Computed values

An O atom (bonded to 3 Hf at 2.02 to 2.15 Å; 1.6 Å from the defect's centre; 3.1 Å into the amorphous HfO2 from the electrode's outer plane) at an O vacancy (2.2 Å into the amorphous HfO2 from the electrode's outer plane) in a stack of a-HfO2 with Ru(0001) top and bottom electrodes was studied in PBEsol ΔSCF on r2SCAN geometries (remark: atoms' shifts narrowly missed their lab check; one small model of the interface; the stack has a lower, rebuilt form; includes a wider rearrangement of the stack), where its E_B(O 1s, with defect) − E_B(O 1s, same atom without defect) equals -0.30 eV, its initial-state contribution to the O 1s core-level shift relative to the same atom without the defect equals -0.18 eV and its O 1s chemical shift due to final-state effects, relative to the same atom in the defect-free system equals -0.12 eV.
An O atom (neighbours Ga at 1.93 Å (which has 5 O), Zn at 1.98 Å (4 O), In at 2.20 Å (6 O), In at 2.26 Å (5 O); 2.48 Å from the defect) at an O vacancy holding one H (charge +1; as H on metal; the missing O was bonded to 3 In and 1 Zn; nearest metals In at 2.1 Å, In at 2.3 Å, Zn at 2.3 Å, In at 2.4 Å and Zn at 3.2 Å) in amorphous In-Ga-Zn oxide (In:Ga:Zn = 4:2:3) was studied in r2SCAN ΔSCF (remark: not checked against measurements; a learned potential made the glass; without the cell's charged background, about 0.2 eV higher per unit of positive charge), where its O 1s core-level shift (CLS) from the mean O binding energy in the pristine film equals -0.05 eV.
An O atom (in Cl2HHfO; bonded to H and Hf; accepting an H bond from O) of the adsorbed product of the step O-HfCl3* + H2O → O-HfCl2(OH)* + HCl (earlier: HfCl4 binds at O-H and loses Cl as HCl) on α-Al2O3 (0001) (hydroxylated, bridging OH: 15.3 nm⁻²) (coverage 0.73 per nm²) was studied in r2SCAN ΔSCF on r2SCAN+rVV10 geometries (remark: not checked against measurements; the product may have lower forms), where its O 1s CLS relative to O coordinated to 2 H in an isolated H2O molecule equals -4.10 eV, its ΔBE_initial(O 1s) vs. O bonded to 2 H in H2O(g) equals -1.31 eV and its final-state term of ΔBE(O 1s) vs. gas-phase H2O (reference O bonded to 2 H) equals -2.79 eV.
Within LAK ΔSCF on r2SCAN geometries, an O atom (neighbours In at 2.12 Å (which has 6 O), In at 2.17 Å (5 O), In at 2.26 Å (6 O), In at 2.27 Å (5 O); 2.76 Å from the defect) at an O vacancy (charge +2; the missing O was bonded to 2 In and 1 Ga; nearest metals In at 2.4 Å, In at 2.5 Å, Ga at 3.0 Å, In at 3.2 Å and Ga at 3.4 Å) in amorphous In-Ga oxide (In:Ga = 3:1) (remark: not checked against measurements; a learned potential made the glass; without the cell's charged background, about 0.2 eV higher per unit of positive charge) is found to have an O 1s core-level shift (CLS) from the mean O binding energy in the pristine film of 0.24 eV.
Within HSE06 ΔSCF on r2SCAN geometries, an O atom (neighbours Zn at 1.92 Å (which has 4 O), Ga at 1.94 Å (4 O), Zn at 1.96 Å (4 O); 2.64 Å from the defect) at an O vacancy holding one H (charge -1; as H on metal; the missing O was bonded to 2 Ga and 1 Zn; nearest metals Ga at 1.9 Å, Zn at 2.1 Å, Ga at 2.7 Å, Ga at 3.1 Å and Zn at 3.4 Å) in non-crystalline InGaZnO4 (remark: not checked against measurements; a learned potential made the glass; it may ionize in a larger cell; metals trap two of the electrons, and in HSE06 such forms are almost never as stable as charge +1; without the cell's charged background, about 0.2 eV higher per unit of positive charge) is found to have an O 1s core-level shift (CLS) from the mean O binding energy in the pristine film of -1.20 eV.
Within r2SCAN ΔSCF on HSE06 geometries, an O atom (bonded to 1 Zr at 1.89 Å and 1 Hf at 1.94 Å with an angle of 124°; 5.1 Å from the defect's centre; 0.1 Å into the orthorhombic Hf0.5Zr0.5O2 from the interface) at an O vacancy (charge 0; 0.7 Å into the amorphous SiO2 from the interface) in a stack of o-Hf0.5Zr0.5O2(100)/a-SiO2 heterostructure (remark: atoms' shifts narrowly missed their lab check; one small model of the interface; the alloy is an ordered stand-in; atoms move off their sites; not converged with the cell's size) is found to have a core-level O 1s binding-energy shift (relative to the mean line inside the orthorhombic Hf0.5Zr0.5O2 without the defect) of -0.99 eV.
Within r2SCAN ΔSCF, an O atom (neighbours Zn at 1.98 Å (which has 4 O), In at 2.14 Å (6 O), In at 2.23 Å (6 O), In at 2.24 Å (6 O)) in amorphous 3:1:2 indium-gallium-zinc oxide (defect-free, quenched sample 2) (remark: not checked against measurements; a learned potential made the glass) is found to have an O 1s core-level shift (CLS) from the mean O binding energy in the pristine film of -0.07 eV.
An O atom (bonded to 2 Si at 1.63 to 1.65 Å with an angle of 147°; 1.6 Å from the defect's centre; 0.1 Å into the Si from the Si/SiO2 interface at the channel's upper face) at a Si dangling bond (backed by two Si and one O) (charge 0; spin moment 1 μB; 0.6 Å into the Si from the Si/SiO2 interface at the channel's upper face) in a stack of Al-doped HfO2/SiO2 on Si(001) was studied in r2SCAN ΔSCF on HSE06 geometries (remark: atoms' shifts narrowly missed their lab check; one small model of the interface; the mean of any spin-split line; includes this model's interface dipole), where its E_B(O 1s) − mean E_B(O 1s, interior of defect-free a-SiO2 on the upper channel face) equals -1.17 eV.
An O atom (neighbours Ga at 1.89 Å (which has 4 O), Zn at 1.98 Å (4 O), In at 2.03 Å (4 O)) in amorphous 1:1:2 indium-gallium-zinc oxide (defect-free, quenched sample 4) was studied in HSE06 ΔSCF on r2SCAN geometries (remark: not checked against measurements; a learned potential made the glass), where its O 1s core-level shift (CLS) from the mean O binding energy in the pristine film equals 0.31 eV.
An O atom (neighbours In at 2.10 Å (which has 5 O), In at 2.10 Å (5 O), In at 2.10 Å (5 O); 3.16 Å from the defect) at an O vacancy (charge +2; the missing O was bonded to 3 In; nearest metals In at 2.1 Å, In at 2.1 Å, In at 2.3 Å, In at 3.5 Å and In at 3.6 Å) in non-crystalline In2O3 was studied in r2SCAN ΔSCF (remark: not checked against measurements; a learned potential made the glass; includes a lasting rearrangement of the glass; without the cell's charged background, about 0.2 eV higher per unit of positive charge), where its O 1s core-level shift (CLS) from the mean O binding energy in the pristine film equals 0.35 eV.
Within r2SCAN ΔSCF on HSE06 geometries, an O atom (bonded to 2 Ga at 1.87 to 1.96 Å and 1 In at 2.24 Å; 2.7 Å from the defect's centre; 2.5 Å into the amorphous InGa3Zn2O8 from the interface) at an O vacancy (charge 0; 2.5 Å into the amorphous InGa3Zn2O8 from the interface) in a stack of amorphous HfO2 film on amorphous InGa3Zn2O8 (remark: atoms' shifts narrowly missed their lab check; one small model of the interface) is found to have an E_B(O 1s, with defect) − E_B(O 1s, same atom without defect) of 0.09 eV.
Within r2SCAN ΔSCF on r2SCAN+rVV10 geometries, an O atom (bonded to C, and to Ti of the surface) of intact adsorbed benzaldehyde on TiN(111), with a full layer of O in the places of the next N, and H on one O in three (coverage 1.08 per nm²) (remark: not checked against measurements; an idealized termination; a bond of the surface opens) is found to have a core-level O 1s binding-energy shift (relative to O bonded to C in gaseous benzaldehyde, after adding the adsorbate-free surface's work function) of -2.78 eV, an initial-state part of the O 1s shift (relative to O bonded to C in gaseous benzaldehyde, after adding the adsorbate-free surface's work function) of -0.58 eV and a final-state (screening) part of the O 1s shift (relative to O bonded to C in gaseous benzaldehyde, after adding the adsorbate-free surface's work function) of -2.20 eV.
An O atom (bonded to 2 Si at 1.63 to 1.65 Å with an angle of 133°; 3.0 Å from the defect's centre; 1.4 Å into the amorphous SiO2 from the interface) at a Si dangling bond (backed by three Si, a centre of the Pb family) with P in place of the Si (charge 0; 0.8 Å into the Si from the interface) in a stack of SiO2 film on the Si(001) substrate in model 3 was studied in HSE06 ΔSCF (remark: atoms' shifts narrowly missed their lab check; one small model of the interface), where its O 1s binding energy shift relative to the average inside the defect-free amorphous SiO2 equals -0.77 eV.
Within PBEsol ΔSCF on r2SCAN+rVV10 geometries, an O atom (bonded to C, and to 2 Hf of the surface) of intact adsorbed acetone on amorphous HfO2 with 6.7 OH groups/nm² (coverage 0.84 per nm²) (remark: not checked against measurements; one small patch, and a learned potential made the glass; a bond of the surface opens) is found to have a core-level O 1s binding-energy shift (relative to O bonded to C in gaseous acetone) of -1.99 eV.
An O atom (in a molecule with no bond to the surface; bonded to C; one of 2 alike) of intact adsorbed CoCp(CO)2 on α-cristobalite SiO2(101) slab with single (Q3) silanols at a coverage of 4.9 nm⁻² (coverage 0.61 per nm²) was studied in PBEsol ΔSCF on r2SCAN+rVV10 geometries (remark: not checked against measurements), where its core-level O 1s binding-energy shift (relative to O bonded to C in gaseous CoCp(CO)2) equals 0.35 eV.
An O atom (of a hydroxyl; neighbours Ga at 1.92 Å (which has 5 O), Zn at 2.07 Å (5 O); H at 0.971 Å; 0.97 Å from the defect) at interstitial H (charge -1; as a hydroxyl; nearest metals Ga at 2.4 Å, Zn at 2.5 Å, Zn at 2.5 Å, In at 2.6 Å and Ga at 2.8 Å) in amorphous 1:2:1 indium-gallium-zinc oxide was studied in r2SCAN ΔSCF (remark: a learned potential made the glass; metals trap two of the electrons, and in HSE06 such forms are almost never as stable as charge +1; without the cell's charged background, about 0.2 eV higher per unit of positive charge), where its O 1s core-level shift (CLS) from the mean O binding energy in the pristine film equals 1.31 eV.